Calculated properties

DFT-r2SCAN run on rhombohedral C1 Ga1 Ti2 [R-3m], Ti_Ga^{0} center, 28-atom cell, from the pure elements finished: E_form = 1.60 eV
DFT-r2SCAN run on AlB2-type ScB2 [P6/mmm], Sb substituting for Sc, 1 in 8 finished: density of electronic states g(E) within roughly 0.4 eV on either side of the Fermi level = 0.287 states/eV per atom
DFT-r2SCAN run on C2 Ta1 Zr1, film with its surfaces parallel to the (010) planes, about 9 Å thick, with W for the outermost Ta finished: calculated VBM–CBM gap = 0.00 eV
DFT-r2SCAN run on orthorhombic In2 Mn1 O8 Te1 [Cmmm] finished: effective mass of electrons = 1.08 m₀
EV93 run on PtPd14Cu [Amm2] finished: density of electronic states g(E) within roughly 0.4 eV on either side of the Fermi level = 1.666 states/eV per atom
DFT-PBEsol run on monoclinic Cu3 In2 Pd4 [C2/m], (010) surface, 8.1 Å film finished: surface formation energy = 1.51 J/m2
DFT-HSE06 run on triclinic As1 Ru1 Te1 [P-1], Si_As center, 1 in 12 finished: calculated largest gap near E_F = 1.560 eV, calculated energy of the lowest unoccupied state relative to the highest occupied state = 0.000 eV
DFT (LDA) run on Cd2 Mg1 S3, film with its surfaces parallel to the (10-10) planes, about 10 Å thick ({211} on the underlying cubic axes), with Mn for the outermost Cd finished: magnetic moment per atom = 0.56 μB per atom
OFR2 run on A15 Cr3Pt (remark: doubtful: it includes the strain energy of another functional's geometry) finished: formation enthalpy = 0.04 eV per atom
BLYP run on rhombohedral Cd3 O12 Sn3 W1 [R3], Cd_Sn^{0} center, 38-atom cell finished: calculated largest gap near E_F = 1.163 eV, calculated energy of the lowest unoccupied state relative to the highest occupied state = 0.000 eV
DFT-r2SCAN run on tetragonal Co1 Mo1 Ta2 [P4/mmm], (110) surface, 8.9 Å film finished: density of electronic states g(E) within roughly 0.2 eV on either side of the Fermi level = 0.748 states/eV per atom
optB88-vdW run on rhombohedral Al2 La1 Mg1 Pt4 [R-3m] finished: density of electronic states g(E) within roughly 0.4 eV on either side of the Fermi level = 0.369 states/eV per atom
DFT (LDA) run on tetragonal Ge1 Ir4 Si3 Y2 [P-4m2], Si_i^{0} center, 30-atom cell finished: density of electronic states g(E) within roughly 0.4 eV on either side of the Fermi level = 0.406 states/eV per atom
DFT-r2SCAN run on tetragonal As1 La2 O8 V1 [I-4m2] finished: effective mass of electrons = 2.35 m₀
DFT-r2SCAN run on Y3Al [Pm-3m], (111) surface, 10.9 Å film finished: nearest-neighbor distance averaged over all atoms = 3.233 Å, slab thickness d between the centres of the outermost atoms = 8.398 Å, separation of the closest pair of atoms = 3.151 Å
DFT-r2SCAN run on Fr2MnCl4 [I4/mmm] finished: maximum atom-resolved spin moment = 4.478 μB
vdW-DF3-opt1 run on tetragonal Pt1 Ta1 Zn2 [P4mm], (110) surface, 8.0 Å film (remark: doubtful: it includes the strain energy of another functional's geometry) finished: surface formation energy = 2.00 J/m2
DFT-HSE06 run on monoclinic Ba4 Bi2 O1 [P21/m], v_Ba^{0} center (site 2 of 3), 28-atom cell, from the pure elements (remark: doubtful: it includes the strain energy of another functional's geometry) finished: E_form = 3.29 eV
DFT-r2SCAN run on monoclinic Hf1 N6 Ti1 Zr4 [Pm], B_N center (next to 2 Ti and 4 Zr), 1 in 12 finished: cell parameter a = 5.583 Å, cell length b = 3.219 Å, lattice constant c = 7.862 Å, mean distance between the dopant and its 6 nearest neighbours = 2.263 Å, relative change in mean atomic volume = 1.636 %
DFT-r2SCAN run on tetragonal Ga1 Ge1 Nb4 [P4/mcc], (101) surface, 10.0 Å film finished: workfunction = 3.92 eV
DFT-r2SCAN run on rhombohedral Bi1 O12 Sc6 [R-3], (10-11) surface, 11.9 Å film finished: density of electronic states g(E) within roughly 0.2 eV on either side of the Fermi level = 0.444 states/eV per atom
HISS run on hexagonal Ga1 Hf1 Ni1 [P-62m], Li_Ga center, 1 in 9 finished: density of electronic states g(E) within roughly 0.4 eV on either side of the Fermi level = 0.305 states/eV per atom
DFT-PBEsol run on Zr2CoSi2 [C2/m], (010) surface, 7.7 Å film finished: workfunction = 4.21 eV
DFT-HSE06 run on monoclinic Ni4 W1 [C2/m], Au_Ni center, 1 in 24 finished: density of electronic states g(E) within roughly 0.4 eV on either side of the Fermi level = 0.503 states/eV per atom